Calculations on ordered Zr0.5Ti0.5VN2 [No. 166] with r2SCAN meta-GGA yield a density of states within about 0.4 eV of the Fermi level of 0.635 states/eV per atom.